DFT (PBE) gives ScBiRu2O6 (P4/mmm) (remark: doubtful: it includes the strain energy of another functional's geometry) a formation energy from the elements of -1.1 eV/atom.